Simulation summary

crystal; space group; theory; ΔHf [eV per atom]; experimental value
rock-salt NbN; -; DFT (r2SCAN); -1.1; NbN (phase not stated): formation enthalpy = -56.2 kcal/mol (298 K)
Mg₃Al₂N₄; C2/c, #15; r²SCANh; -1.2; -
Sr₂ZnN₂; I4/mmm, #139; DFT (r2SCAN); -0.7; -
SrNi2(AsO4)2; R-3; r²SCAN+U; -1.8; -
Sr₂GaTaO₆; I4/m, #87; r²SCAN+rVV10; -3.1; -
LuNbSi; P4/nmm, #129; DFT (r2SCAN); -0.7; -
Ni₂TiO₄; P4₁22, #91; DFT (r2SCAN); -2.0; -
AgMg2AlS4; I-42m; r²SCAN+rVV10; -1.3; -
CoAl₂O₄; Fd3̄m, #227; r²SCAN+rVV10; -2.8; formation enthalpy = -1946.8 kJ/mol (cubic, 298 K)
LiTi5Te10; P-1; r²SCAN+rVV10; -0.9; -
Tb₂PbTe; I4₁/amd, #141; r²SCANh; -1.3; -
Nb₂MoO₈; P1, #1; hybrid DFT (HSE06); -2.4; -
Cu₂FeO₄; Imma, #74; r²SCAN+U+rVV10; -1.0; -
SrAu2SiSe4; I222; r²SCAN+rVV10; -0.8; -
IrNb₉S₂₀; P1̄, #2; r²SCAN+rVV10; -1.1; -
Hf₃BN₂; Immm, #71; DFT (PBEsol); -1.5; -
GdCu9In2; P4/mbm; DFT (r2SCAN); -0.1; -
ordered CdTe₀.₈S₀.₂; P3m1, #156; r²SCAN+rVV10; -0.5; -
stannite Cu₂HgGeTe₄; I4̄2m, #121; DFT (r2SCAN); -0.2; -
Sr₈BiAl₁₁O₂₄Se₂; P4̄, #81; hybrid DFT (HSE06); -2.9; -
LuAg4; I4/m; DFT (r2SCAN); -0.2; -
C₆H₁₂O₈·H₂O; P1̄, #2; r²SCAN+rVV10; -0.7; -
AgHg₂AlS₄; I4̄2m, #121; hybrid DFT (HSE06); -0.6; -
Au3GaAl2; P21/m; DFT (r2SCAN); -0.3; -
4H-SiC; P63mc; HSEsol; -0.3; formation enthalpy = -66.6 kJ/mol (4H)
Ti3S; Cmcm; DFT (r2SCAN); -0.9; -
V₂CuC; P6₃/mmc, #194; DFT (r2SCAN); -0.3; -
Co2PdNb4S12; C2/m; r²SCAN+rVV10; -1.0; -
SrLa₂Rh₄Ge₃; P4̄m2, #115; DFT (r2SCAN); -0.8; -
Pt3Te2; R32; DFT (r2SCAN); -0.3; -
Fe₅Al₆; I4/mmm, #139; BEEF-vdW; -0.3; -
Ta2Ni3Rh3; Amm2; DFT (r2SCAN); -0.5; -